| crystal | case | functional | remark | result |
|---|---|---|---|---|
| Ru (0001), bare | reaction Hf(NEtMe)4 → C12H31HfN4* + H* (by C-H scission; Hf(NEtMe)4 = tetrakis(ethylmethylamido)hafnium), lateral cell area: 1.01 nm² | rev-vdW-DF2//r2SCAN+rVV10 | r2SCAN+rVV10 missed its lab check on barriers; crowded by its periodic images | activation barrier (from the adsorbed state) 0.39 eV; transition-state energy (relative to the separated reactants) -2.70 eV |
| Al$_{2}$O$_{3}$(0001) (α phase, clean surface) | etch step (*Br)2(*O)3AlBr → the surface without it + AlBr3(g) (AlBr3 leaving; once the site has reacted with 3 HBr), periodic slab with a lateral area of 1.37 nm² | rev-vdW-DF2//r2SCAN+rVV10 | not checked against measurements; the products lie above the transition state; the saddle covers only part of the step | activation barrier 2.26 eV |
| bare TiN(100) slab | reaction Ru(EtCp)2 → C14H17Ru* + H* (by C-H scission, on the surface's metal atoms; Ru(EtCp)2 = bis(ethylcyclopentadienyl)ruthenium) at a full inhibitor layer of butyltrihydroxysilane (bound by Si(nBu)(OH)3 → SiC4H11O3* + ½ H2; 5.6 per nm²), lateral cell area: 1.78 nm² | rev-vdW-DF2//r2SCAN+rVV10 | not checked against measurements; a surface atom is drawn up, over an unknown barrier; from a constrained structure, not a true saddle; its electronic state is in doubt | activation barrier (from the adsorbed state) 9.02 eV |
| amorphous SiO2 with 4.1 OH per nm² | reaction OH* + EtSH → SEt* + H2O (EtSH = ethanethiol), 1.45 nm² cell | HSE06-D3(BJ)//r2SCAN+rVV10 | r2SCAN+rVV10 missed its lab check on barriers; one patch of a glass that a learned potential made; the slab has a lower form | activation barrier (from the adsorbed state) 1.76 eV; transition-state energy (relative to the separated reactants) 0.86 eV |
| otherwise adsorbate-free Ge(001)-(2×1) | reaction BH* → B* + H* (decomposition of an adsorbed fragment; the group's H moves to a surface Ge atom that is bonded to its site) bridging neighbouring atoms of two dimers in one row (Ge and Ge), 2.56 nm² slab cell | RPBE//r2SCAN+rVV10 | r2SCAN+rVV10 missed its lab check on barriers; a higher saddle may lie on the way; other bonds change too; the surface rearranged as it relaxed | activation barrier 1.89 eV; reverse barrier 0.98 eV |
| amorphous HfO2 with 6.7 OH per nm² | reaction Hf(NO3)4 → Hf(NO3)3* + NO3*, 1.19 nm² cell | r2SCAN+rVV10 | this method missed its lab check on barriers; a higher saddle may lie on the way; a lower, reacted state exists; one patch of a glass that a learned potential made | activation barrier (from the adsorbed state) 0.25 eV |
| Si(100)-(2×1), with one H on each dimer atom | etch step (*Si)2SiF2 + HF(g) + HF(g) → (*Si)SiF3 + *SiH + HF(g) (HF breaking the Si-Si back bond, with a second HF as the proton's relay; once the site has reacted with 1 HF), 1.18 nm² cell | HSE06-D3(BJ)//r2SCAN+rVV10 | r2SCAN+rVV10 missed its lab check on barriers; other bonds change too | activation barrier (from the adsorbed state) 1.81 eV; transition-state energy (relative to the separated reactants) 1.21 eV; reverse barrier (from the adsorbed products) 2.49 eV |
| Co (0001), bare | reaction EtOH → C2H5O* + H* (by C-H scission; EtOH = ethanol), lateral cell area: 0.84 nm² | r2SCAN+rVV10 | this method missed its lab check on barriers | activation barrier (from the adsorbed state) 0.91 eV; transition-state energy (relative to the separated reactants) 0.14 eV |
| AlN(10$\bar{1}$0) terminated by Al–NH$_{2}$ and N–H groups (one per surface Al and N, respectively) | reaction N-AlMe2* + NH2 → N-AlMe(CH2)* + NH3 (hydrogen abstraction by a radical; following N-H* + AlMe3 → N-AlMe2* + CH4; the grafted Al is bonded to one N and one NH2 of the surface), periodic cell with a 0.93 nm² cross section | RPBE//r2SCAN+rVV10 | not checked against measurements | activation barrier (from the adsorbed state) 0.12 eV; transition-state energy (relative to the separated reactants) 0.13 eV; reverse barrier (from the adsorbed products) 0.63 eV; overall barrier (largest rise from any state to a later one, desorption included) 0.13 eV |
| Si0.5Ge0.5(100)-(2×1), with one Cl on each dimer atom | etch step (*GeCl)(*Si)2SiCl + HCl(g) → (*Si)2SiCl2 + *GeHCl (HCl breaking the Si-Ge dimer bond), at the Si that starts bonded to Cl at 2.05, Si at 2.34, Si at 2.36 and Ge at 2.47 Å, whose 2.47 Å bond breaks, 1.22 nm² cell | RPBE//r2SCAN+rVV10 | r2SCAN+rVV10 missed its lab check on barriers; one random arrangement of the alloy | activation barrier (from the adsorbed state) 2.21 eV; transition-state energy (relative to the separated reactants) 2.25 eV; reverse barrier 1.43 eV; overall barrier (largest rise from any state to a later one) 2.25 eV |
| NH$_{2}$/NH-terminated amorphous Si$_{3}$N$_{4}$ (4.3 NH$_{2}$/nm², 4.3 NH/nm²) | reaction N-H* + Ru(EtCp)2 → N-Ru(EtCp)* + EtCpH (Ru(EtCp)2 = bis(ethylcyclopentadienyl)ruthenium) at a full inhibitor layer of 2,2,6,6-tetramethyl-3,5-heptanedione (enol) (bound by Hthd + NH2* → C11H19O2* + NH3; 1.7 per nm²), less one molecule per cell,, lateral cell area: 1.16 nm² | optB88-vdW//r2SCAN+rVV10 | not checked against measurements; crowded by its periodic images; its edge-sharing tetrahedra may be unusually reactive; one patch of a glass that a learned potential made; the reference layer relaxed to a lower form; the slab has a lower form | activation barrier (from the adsorbed state) 2.44 eV |
| Cu (111), bare | reaction C5H7O2* + H2O → Hacac + OH* at a full inhibitor layer of acetylacetone (enol) (bound by Hacac → C5H7O2* + ½ H2; 2.7 per nm²), lateral cell area: 1.48 nm² | RPBE//r2SCAN+rVV10 | r2SCAN+rVV10 missed its lab check on layers' densities and losses; from a constrained structure, not a true saddle; includes a rearrangement of the surface | activation barrier (from the adsorbed state) 0.47 eV |